{"formula": "Pd2Pt4Ag", "sg": "C2/m, No. 12", "xc": "DFT (r2SCAN)", "volume-normalised absorption cross-section of a small spherical particle in water over 400–700 nm [μm²/μm³]": 13, "volume-normalised absorption cross-section of a small spherical particle in water over 700–1350 nm [μm²/μm³]": 2.3}
{"formula": "MnCu5Ge2", "sg": "P4/mmm, No. 123", "xc": "DFT (r2SCAN)", "closest Cu–Cu contact distance [Å]": 2.59, "shortest Cu–Ge bond length [Å]": 2.59, "shortest Mn–Ge bond length [Å]": 2.61}
{"formula": "Mg5Ga3", "sg": "I4/mcm, No. 140", "xc": "DFT (r2SCAN)", "ħω_p [eV]": 5.32, "root mean square (RMS) electron velocity on the Fermi surface [×10⁵ m/s]": 8.11, "resistivity–mean free path product (ρλ) [×10⁻¹⁶ Ω m²]": 15.1, "plasma frequency along the direction where it is lowest [eV]": 5.29, "ωp,max [eV]": 5.37, "resistivity scaling figure of merit ρλ for the best axis [×10⁻¹⁶ Ω m²]": 15.0}
{"formula": "K3LiPb3O8", "sg": "R-3m, No. 166", "xc": "DFT (r2SCAN)", "m*_DOS (electrons) [m_e]": 0.40, "effective density of states at the conduction band edge at 300 K [cm^-3]": 6.4e+18, "energy of the next conduction band above the lowest one [eV]": 1.91, "hole effective mass [m_e]": 11, "DOS effective mass m*_DOS (holes) [m_e]": 20, "hole effective density of states (Nv) at 300 K [cm^-3]": 2.3e+21}
{"formula": "YPO", "sg": "Pnma", "xc": "DFT (r2SCAN)", "computed electronic band gap [eV]": 0.00}
{"formula": "Sc3ZrB8", "sg": "P6/mmm, No. 191", "xc": "DFT (r2SCAN)", "ε′(633 nm)": 8.9, "imaginary part of the dielectric function at 633 nm": 7.8}
{"formula": "TaCl4", "sg": "C2/m, No. 12", "xc": "r²SCAN+rVV10", "electron effective mass at 16° from the normal to the ab plane [m_e]": 1.7, "electron effective mass along b [m_e]": 2.2, "electron effective mass at 16° from the a axis [m_e]": 6.5}
{"formula": "YScZnGa", "sg": "F-43m, No. 216", "xc": "DFT (r2SCAN)", "atomic volume [Å3/atom]": 20.6}
{"formula": "NbVS4", "sg": "Cmm2, No. 35", "xc": "r²SCAN+rVV10", "DOS effective mass m*_DOS (holes) [m_e]": 6.5, "hole effective density of states (Nv) at 300 K [cm^-3]": 4.2e+20, "valence-band separation Ev1 − Ev2 within the VBM spin channel [eV]": 0.05}
{"formula": "Nb3V8Al", "sg": "P3m1", "xc": "DFT (r2SCAN)", "number of 4d electrons per niobium atom in filled states": 4.3, "centroid of the occupied Nb 4d PDOS (EF = 0) [eV]": -1.66, "number of 3d electrons per vanadium atom in filled states": 4.0, "centroid of the occupied V 3d PDOS (EF = 0) [eV]": -1.39, "number of 3p electrons per aluminum atom in filled states": 2.6, "centroid of the occupied Al 3p PDOS (EF = 0) [eV]": -2.68}
{"formula": "Sr5Ni2Zn5", "sg": "C2/m", "xc": "DFT (r2SCAN)", "imaginary part of the interband dielectric function at 0.5 eV": 72, "imaginary part of the interband dielectric function at 0.75 eV": 51, "imaginary part of the interband dielectric function at 1 eV": 34, "imaginary part of the interband dielectric function at 1.25 eV": 22, "imaginary part of the interband dielectric function at 1.5 eV": 15, "imaginary part of the interband dielectric function at 2 eV": 11}
{"formula": "Ni3Bi2", "sg": "P-3m1, No. 164", "xc": "r²SCAN+rVV10", "unscreened Drude plasma energy [eV]": 4.51, "minimum principal-axis bare plasma energy ħω_p,min [eV]": 3.62, "lowest plasmon energy [eV]": 15.21, "Q_LSP (−ε′/ε″) at 633 nm": 0.24, "solar-weighted absorptance of an optically thick sample [%]": 39, "daylight transmittance of a 10 nm film [%]": 30}
{"formula": "Hf3Co2Au3", "sg": "P-62m, No. 189", "xc": "DFT (r2SCAN)", "heat of formation [eV atom⁻¹]": -0.48}
{"formula": "ZrZnAl", "sg": "P-6m2, No. 187", "xc": "DFT (r2SCAN)", "shortest Zn–Al bond length [Å]": 2.49, "shortest Zr–Zn bond length [Å]": 2.97}
{"formula": "Zn5Al3", "sg": "Cmmm", "xc": "DFT (r2SCAN)", "atomic volume [Å3/atom]": 15.1}
{"formula": "MgCuP", "sg": "Pnma", "xc": "DFT (r2SCAN)", "bulk modulus B0 [GPa]": 101}